Simulation summary

When Y3C2 (space group P-3m1) is calculated with DFT (r2SCAN), the formation energy is -0.4 eV/atom.
When In4SeS5 (space group Pmmn) is calculated with r2SCANh, the formation energy is -0.7 eV/atom.
We ran DFT (r2SCAN) on Sc2CaO (space group P6_3/mmc) (spin-unpolarized) and found that its formation energy is -1.4 eV/atom.
When HgAg2SiSeS3 (space group Pmn2_1) is calculated with DFT (r2SCAN), the formation energy is -0.4 eV/atom.
We ran DFT (r2SCAN) on Bi3VO7 (space group P-1) and found that its formation energy is -1.8 eV/atom.
We ran r2SCANh on KCo2Se3 (space group P21/m) and found that its formation energy is -0.6 eV/atom.
When Ta3K4O10 (space group I4/mmm) is calculated with DFT (r2SCAN), the formation energy is -2.7 eV/atom.
When Mo3WSe8 (space group P-6m2) is calculated with r2SCAN+rVV10, the formation energy is -0.7 eV/atom.